{"formula": "monoclinic Al₄Ga₂O₉", "sg": "C2/m", "xc": "HSE", "calculated bandgap [eV]": 5.5}